## hcp La (P63/mmc)
PW91 results
remark: doubtful
average Fermi velocity: 3.338 10⁵ m/s

## anti-NiAs-type NNb
LDA results
remark: doubtful
average Fermi velocity: 4.121 10⁵ m/s